DFT results

MgPd9Sn2 (space group P4/mmm) by DFT (r2SCAN) -> R at λ = 450 nm 63 %, R at λ = 550 nm 65 %, R at λ = 633 nm 65 %, R at λ = 650 nm 65 %